NaHfO(AsO4) (Pna21, No. 33) | HSE06 | calculated band gap: 5.48 eV